Calculated properties

Compound  Symmetry  Method  Remark  Calculated band gap [eV]
Rb2HoYSe4  P2/m, monoclinic  r2SCAN+rVV10  4f levels left out  2.3
BaCaRh2N2  P-4m2, tetragonal  HSE06 hybrid DFT  -  0.0
Ba8Y4Cu12O27  C2/m, monoclinic  HSE06 hybrid DFT  -  0.0
Na4InNp3N8  C2/m  HSE06 hybrid DFT  -  1.6
Pt6Ag5  C2/m, monoclinic  r2SCAN meta-GGA  -  0.0
BaAl4O7  Pnma  HSE06 hybrid DFT  -  5.5
Ca2Co2CP2  C2/m, monoclinic  r2SCAN meta-GGA  -  0.0
KCuBr2F  P21/m, monoclinic  HSE06 hybrid DFT  -  2.2
Cs3Y2Br9  R-3c, rhombohedral  HSE06 hybrid DFT  -  5.1
SrPt2O6  P-31m  HSE06 hybrid DFT  -  0.0
CaTc2O8  P-3m1, trigonal  HSE06 hybrid DFT  -  4.5
BaGa2Cl8  P2/c, monoclinic  HSE06 hybrid DFT  -  5.9